Calculations on YNaCl₄ (space group #13) with r2SCAN with spin–orbit coupling yield a valence spin splitting of 0.00 meV, a valence spin splitting coefficient α of 0.00 eV Å, a conduction spin splitting of 0.00 meV and a conduction spin splitting coefficient α of 0.00 eV Å.

With r2SCAN+rVV10, we obtain for C₁₆H₁₄CdO₇ (space group #2) a calculated band gap of 3.01 eV.

Calculations on InYTe₃ (space group #40) with r2SCAN+rVV10 (remark: elastically unstable) yield a density of 5.16 g/cm³.

Calculations on Nd3Ni2Sn7 (space group Cmmm) with DFT-r2SCAN yield a nearest neighbours (Ni–Sn) of 2.48 Å and a nearest neighbours (Nd–Sn) of 3.24 Å.

With r2SCAN+rVV10, we obtain for RhRb₄AsCl₁₂ (space group #123) a nearest neighbours (As–Cl) of 2.31 Å, a nearest neighbours (Rh–Cl) of 2.34 Å and a nearest neighbours (Rb–Cl) of 3.36 Å.

With DFT-r2SCAN, we obtain for Cu₂La₂Ge₃ (space group #63) a formation energy of -0.68 eV per atom.

Calculations on VMnPbCl₆ (space group #163) with r2SCAN+U+rVV10 yield a sizes of spin moments (with spin-orbit coupling, Mn) of 4.49 μB and a sizes of spin moments (with spin-orbit coupling, V) of 2.48 μB.

Calculations on Ge₄Te₃S (space group #13) with r2SCAN+rVV10 yield an electron mass (at 14° from [10−1]) of 0.059 m_e, an electron mass (at 13° from [101]) of 0.36 m_e and an electron mass (along b) of 1.1 m_e.

Calculations on Sn₁₂Pt₄Sr (space group #204) with DFT-r2SCAN yield a permittivity at 633 nm (ε1) of 1.9 and a permittivity at 633 nm (ε2) of 16.

With r2SCAN+rVV10, we obtain for C₆H₃O₂NCl₂ (space group #2) a mean Bader charge (C) of 0.09 e, a mean Bader charge (H) of 0.13 e, a mean Bader charge (O) of -0.47 e, a mean Bader charge (N) of 0.38 e and a mean Bader charge (Cl) of -0.19 e.

Calculations on Rh₄ScCa₂Sb₃ (space group #115) with DFT-r2SCAN yield a states at the Fermi level of 0.54 per eV per atom.

Calculations on Ca4Au (space group Pm-3m) with DFT-r2SCAN yield a unscreened plasma energy of free electrons of 3.33 eV, a lowest plasmon of 4.11 eV, a width of clear window above plasmon of 0.00 eV, a plasmonic quality −ε1/ε2 at 633 nm of 1.3, a sunlight absorbed by an opaque piece of 34 % and a daylight through a 10 nm film of 54 %.